Simulation summary

Compound  Space group  Theory  Incompressibility [GPa]
GeIn2N4Sr  I-42m  r²SCAN+rVV10  117